Simulation summary

[harmonic phonons in HSE06 (as a correction to r2SCAN's)] SrCd3O4 [R-3m]: ⟨ωph⟩ (HSE06) = 226 cm⁻¹, E_ZPE from HSE06 phonons = 42.1 meV/atom, HSE06 frequency of the lowest cell-doubling zone-boundary mode (imaginary modes shown as negative) = 37 cm⁻¹, upper limit of the phonon spectrum calculated with HSE06 = 499 cm⁻¹, HSE06 rms displacement of Sr along one axis at 0 K = 0.0379 Å, Sr mean force constant ⟨F⟩ from HSE06 = 152 N/m
[harmonic phonons in HSE06 (with PBEsol+U's Born charges)] O9P2SiV [P4/ncc]: ⟨ωph⟩ (HSE06) = 546 cm⁻¹, E_ZPE from HSE06 phonons = 101.6 meV/atom, HSE06 frequency of the lowest cell-doubling zone-boundary mode (imaginary modes shown as negative) = 56 cm⁻¹, upper limit of the phonon spectrum calculated with HSE06 = 1350 cm⁻¹, HSE06 rms displacement of V along one axis at 0 K = 0.04 Å, V mean force constant ⟨F⟩ from HSE06 = 578 N/m